Simulation summary

Q: What does LAK on r2SCAN geometries give for an O atom (bonded to 2 Ga and 1 Zn; to 3 Ga without the defect; 2.97 Å from the defect) at interstitial H (charge -1; as a hydroxyl; nearest metals Ga at 2.5 Å, Ga at 2.5 Å, Ga at 2.7 Å, Ga at 2.9 Å and Zn at 2.9 Å) in amorphous In-Ga-Zn oxide (In:Ga:Zn = 1:4:1) (remark: such values missed their lab check; a learned potential made the glass; metals trap two of the electrons, and in HSE06 such forms are almost never as stable as charge +1; includes a lasting rearrangement of the glass)?
A: The ¹⁷O QCC (C_Q) is 6.56 MHz.

Q: What does HSE06 on r2SCAN geometries give for an O atom (bonded to 1 In, 1 Ga and 2 Zn; 2.65 Å from the defect) at an O vacancy with one H 3.6 Å away (charge -1; as H on metal; the missing O was bonded to 1 In, 2 Ga and 1 Zn; the metals nearest to the vacant site are Ga at 1.3 Å, In at 1.7 Å, Zn at 2.7 Å, Ga at 3.1 Å and Zn at 3.3 Å) in amorphous 2:1:3 indium-gallium-zinc oxide (remark: such values missed their lab check; a learned potential made the glass; metals trap two of the electrons, and in HSE06 such forms are almost never as stable as charge +1; the sign means little, as η is near 1)?
A: The ¹⁷O QCC (C_Q) is -3.30 MHz.

Task: estimate the r²SCAN result for an O atom (bonded to 1 In, 2 Ga and 1 Zn; 2.69 Å from the defect) at interstitial H (charge -1; as a hydroxyl; nearest metals Ga at 2.3 Å, Ga at 2.4 Å, In at 2.5 Å, Ga at 2.6 Å and In at 2.9 Å) in amorphous 1:2:1 indium-gallium-zinc oxide (remark: such values missed their lab check; a learned potential made the glass; metals trap two of the electrons, and in HSE06 such forms are almost never as stable as charge +1; includes a lasting rearrangement of the glass).
Answer: ¹⁷O QCC (C_Q) 3.25 MHz and asymmetry parameter of the nuclear quadrupole interaction 0.55

Q: What does r²SCAN give for an O atom (bonded to 2 In and 2 Ga; 2.69 Å from the defect) at an O vacancy holding one H (charge +1; as H on metal; the missing O was bonded to 1 In and 2 Ga; nearest metals In at 1.6 Å, Ga at 1.9 Å, Ga at 3.2 Å, In at 3.2 Å and Ga at 3.3 Å) in non-crystalline In-Ga oxide of metal composition In:Ga = 2:1 (remark: such values missed their lab check; a learned potential made the glass; includes a lasting rearrangement of the glass)?
A: The ¹⁷O QCC (C_Q) is 1.35 MHz and the asymmetry parameter of the nuclear quadrupole interaction is 0.48.

Task: estimate the HSE06 on r2SCAN geometries result for an O atom (bonded to 1 In and 2 Ga at 1.85 to 2.12 Å) in amorphous In-Ga-Zn oxide (In:Ga:Zn = 3:1:1) (defect-free, quenched sample 5) (remark: such values missed their lab check; a learned potential made the glass).
Answer: ¹⁷O QCC (C_Q) 4.81 MHz

Task: estimate the LAK on r2SCAN geometries result for an O atom (bonded to 1 In and 3 Zn; 3.64 Å from the defect) at an O vacancy (charge 0; the missing O was bonded to 1 In and 3 Zn; nearest metals Zn at 1.5 Å, Zn at 2.0 Å, Zn at 2.4 Å, In at 2.5 Å and Zn at 3.1 Å) in non-crystalline In-Zn oxide of metal composition In:Zn = 1:5 (remark: such values missed their lab check; a learned potential made the glass).
Answer: ¹⁷O QCC (C_Q) -2.61 MHz

Q: What does r²SCAN give for an O atom (bonded to 4 Zn at 1.95 to 2.04 Å) in non-crystalline In-Zn oxide of metal composition In:Zn = 1:2 (defect-free, melt-quenched sample 5) (remark: such values missed their lab check; a learned potential made the glass)?
A: The ¹⁷O QCC (C_Q) is 2.82 MHz and the asymmetry parameter of the nuclear quadrupole interaction is 0.82.

Task: estimate the HSE06 on r2SCAN geometries result for an O atom (bonded to 3 In at 2.08 to 2.13 Å) in amorphous 4:1:1 indium-gallium-zinc oxide (defect-free, melt-quenched sample 6) (remark: such values missed their lab check; a learned potential made the glass).
Answer: ¹⁷O QCC (C_Q) 5.09 MHz